First-principles data

We ran r2SCAN+U on monoclinic NaCrV4O12 (space group C2/c) (remark: the magnetic order is undecided) and found that its total magnetic moment per atom is 0.17 μ_B/atom. We ran r2SCAN on NdMn6Ge6 (space group P6/mmm) and found that its bulk modulus is 120 GPa. When Cs9SbTe3 (space group Pm-3m) is calculated with r2SCAN+rVV10, the volume per atom is 54.6 Å^3/atom. When monoclinic InSeF(100) (space group C2/m) is calculated with r2SCAN+rVV10, the E_surf is 0.14 J m-2. When a V_O (q = 0) center in monoclinic Mn2Sc3AlO8 (space group P2_1/m) is calculated with r2SCAN+U, the M_tot(with vacancy) − M_tot(pristine) is 0.00 μ_B. When cubic TaRu4Al3(321) (space group Im-3m) is calculated with r2SCAN, the E_surf is 2.85 J m-2. We ran r2SCAN on rhombohedral V9N4(01-12) (space group R-3m) and found that its work function φ is 3.90 eV. We ran r2SCAN+rVV10 on triclinic Ba12MoZnSn3P11 (space group P1) and found that its E_f is -0.95 eV per atom. We ran r2SCAN on trigonal Y2TeO6 (space group P321) and found that its total magnetic moment per atom is 0.00 μ_B/atom. We ran r2SCAN+U on cubic Ni5O8 (space group P4_332) and found that its maximum local magnetic moment is 1.68 μ_B, its spontaneous magnetization is 0.37 T and its energetic preference for ferromagnetism over the lowest-lying alternative ordering is 1.8 meV per magnetic atom. When trigonal magnesium hydride (space group P-3m1) is calculated with r2SCAN, the bulk modulus is 20 GPa. In experiments on MgH2 (PbO2 type), the bulk modulus is 44 GPa. We ran r2SCAN on the (110) surface of La2AlO3N (space group I4mm) and found that its ionisation energy I at the semilocal level is 4.77 eV and its electron affinity (semilocal DFT) is 3.16 eV.